Computed values

[full matrix elements in PBEsol, on HSE06's bands] RbRhTe2 (space group P-3m1): μn computed using full matrix elements = 470 cm²/Vs
[Boltzmann equation in PET-MAD, on a structure that the potential relaxed and DFT didn't] SrLa₂ThB₄O₁₂ (space group P1̄), temperature: 300: mean lattice thermal conductivity κL at 300 K (BTE, machine learning potential) = 0.91 W/mK, highest principal lattice thermal conductivity at 300 K from the Peierls–Boltzmann equation with a machine-learned force field = 1.06 W/mK, lattice contribution to the thermal conductivity at 300 K, minimized over direction (Boltzmann equation, ML interatomic potential) = 0.69 W/mK, highest-to-lowest directional ratio of lattice thermal conductivity κl at 300 K obtained by solving the BTE with a machine learning potential (MLP) = 1.53, mean phonon thermal conductivity κph at 300 K for isotopically pure material (Boltzmann transport, machine-learned force field) = 0.92 W/mK, average fractional linewidth Γ/ω at T = 300 K from the phonon BTE with an ML potential = 6.52 %
[r2SCAN+rVV10] GaSb3O6 (space group P21/c), (210) surface: surface formation energy = 0.42 J m-2
[r2SCAN with spin-orbit coupling] Ru₃Ge₄As₃ (space group Im3̄m): Eg (r2SCAN+SOC) = 0.00 eV
[r2SCAN] Cd₂ZnI₆ (space group P3̄1m): density ρ = 5.26 g/cm3, energy above the convex hull of competing phases = 48 meV/atom, cohesive energy of the solid = 1.91 eV/atom
[r2SCAN+rVV10] Cu₂ZnGe₅P₈ (space group P1): formation energy = -0.17 eV/atom
[r2SCAN+U] HgNiAsO₄ (space group P1̄): theoretical band gap Eg = 3.05 eV
[r2SCAN+rVV10] LiMgAuAl₂O₅ (space group P2₁/m): magnetic moment = 0.00 μ_B/atom
[r2SCAN] ordered Sr₀.₅Ca₀.₅Sn₀.₅Si₀.₅O₂I (space group P1̄): theoretical direct gap Eg^dir = 4.01 eV, theoretical band gap with SOC = 3.84 eV
[r2SCAN] TiV2B6 (space group Cmmm): 300 K resistivity of 8-nm-wide square nanowires calculated with the r²SCAN functional = 19.9 μΩ cm
[r2SCAN] LuAlO3 (space group Pnma), temperature: 300: LTC in the direction of easiest heat flow at 300 K from the phonon Boltzmann equation at the r2SCAN level = 11.72 W/mK, average lattice thermal conductivity κL at 300 K without isotope scattering (Boltzmann transport equation, r2SCAN) = 11.25 W/mK, proportion of heat-carrying phonon scattering due to four-phonon interactions in an r2SCAN BTE calculation at 300 K = 4.9 %, phonon mean free path at which the normalized cumulative κL reaches 0.5 (BTE with r2SCAN, T = 300 K) = 90.9 nm, r2SCAN phonon thermal conductivity in the a direction at 300 K from Boltzmann transport theory = 10.36 W/mK, lattice thermal conductivity along the b axis at 300 K (BTE, r2SCAN) = 11.72 W/mK; vs experiment: thermal conductivity 11 W/(m K) (perovskite, single crystal, 298 K, undoped, approximate average of literature data)
[r2SCAN] AlVO4 (space group Imma): formation energy = -2.82 eV/atom
[r2SCAN] Ba₇Bi₈O₂₄ (space group R32): energy width ΔE of the transparent range above the lowest plasmon resonance = 0.52 eV, photon-energy span of the hyperbolic band = 0.00 eV, C*ab = 17, CIE 1976 lightness (L*) = 35, a* (CIE 1976 L*a*b*) = -9, b* = -15
[Boltzmann equation in PET-OMat, on a structure that the potential relaxed and DFT didn't] GdRu₂Sb (space group Fm3̄m), temperature: 300 (remark: without scattering by electrons or spins): MLIP-based phonon thermal conductivity in the b direction at 300 K from Boltzmann transport theory = 8.01 W/mK, κL,c(300 K) from MLIP + phonon BTE = 8.01 W/mK
[r2SCAN+U, of the electrons alone, at long wavelengths] TaVO₅ (space group Pnma): optical anisotropy Δn = 0.032, refractive index = 2.093
[r2SCAN+U] AlV₃O₆F₂ (space group Pmm2): density ρ = 4.31 g/cm3, energy above the convex hull of competing phases = 32 meV/atom
[r2SCAN] Ni₂MnS₃ (space group R3m): magnetic moment = 0.00 μ_B/atom
[r2SCAN] ordered Zr₀.₅Ti₀.₅C (space group R3̄m): intrinsic resistivity at 300 K = 16.3 μΩ cm
[vdW-DF-cx] rhodium monotelluride (space group P6₃/mmc): formation energy = -0.29 eV/atom
[r2SCAN+rVV10] CdGa₂GeAs₄(230) (space group Pmn2₁): surface formation energy = 0.68 J m-2
[r2SCAN] Y₂ScIrS₆(111̄) (space group P2₁/c) (remark: may be polar): surface formation energy = 0.93 J m-2
[r2SCAN] Ir₂Pt₆BeSi₃ (space group F4̄3m): magnetic moment = 0.00 μ_B/atom
[r2SCAN+rVV10] Li3YSb2 (space group P-3m1), (0001) surface: IP = 3.17 eV
[Boltzmann equation in r2SCAN] AgGaTeS (space group Pna2₁), temperature: 300: average lattice thermal conductivity at 300 K from the Boltzmann transport equation with r2SCAN = 0.97 W/mK, 300 K lattice thermal conductivity (LTC) in the lowest-κ direction from r2SCAN Boltzmann transport calculations = 0.88 W/mK, ratio of largest to smallest principal lattice thermal conductivity at 300 K from the phonon Boltzmann equation at the r²SCAN level = 1.22, mean relative phonon linewidth at 300 K (BTE, r2SCAN) = 3.49 %, proportion of κL due to wave-like phonon tunnelling at 300 K (Boltzmann equation, r2SCAN) = 10.13 %